Computed values

compound, symmetry, functional, result
BaNiCuSi, P6₃mc, DFT-r2SCAN, mean Bader charge (Ba) 1.16 e; mean Bader charge (Ni) -0.52 e; mean Bader charge (Cu) -0.33 e; mean Bader charge (Si) -0.31 e
Th3P4-type U₃Sb₄, -, r²SCAN+rVV10, "electrons per atom (filled shells, U 6d) 2.7; electrons per atom (filled shells, U 5f) 3.0; band centre from the Fermi level (filled shells, U 5f) -0.66 eV; electrons per atom (filled shells, Sb 5s) 1.4; band centre from the Fermi level (filled shells, Sb 5s) -9.11 eV; electrons per atom (filled shells, Sb 5p) 3.3"
SrMg₂Ir, Cmcm, DFT-r2SCAN, shear modulus 27.8 GPa; Young's modulus 69.7 GPa; Poisson ratio 0.25; density 5.64 g/cm³; hydrostatic bulk modulus 45.6 GPa; universal anisotropy index 0.42
CoRhAl₂, P4/mmm, DFT-r2SCAN, interband ε2 (3 eV) 12; interband ε2 (5 eV) 6.1